compound; symmetry; case; theory; remark; result
Al2La3O7; I4/mmm; substitutional Pb on the Al site, 1 in 8; r2SCAN+rVV10; -; ΔE_sub 7.69 eV
La-438 (La4Ni3O8); Fmmm; substitutional Ir on the Ni site (site 1 of 2), 1 in 6; r2SCAN; doubtful: the cells may be in different spin or electronic states, so their differences needn't come from the stated change; lattice volume change on a per-atom basis 1.865 %
double perovskite NaCs2SbCl6; -; neutral missing Cl atom, 40-atom cell; r2SCAN; -; "total magnetization of the cell 1 μ_B; highest spin moment of any atom 0.385 μ_B"
GaZr2C; R3m; substitutional Li on the Ga site, 1 in 7; r2SCAN; -; "lattice parameter a 3.322 Å; lattice constant c 21.51 Å; average distance from the impurity site to the 13 nearest atoms 3.110 Å; lattice volume change on a per-atom basis 0.505 %"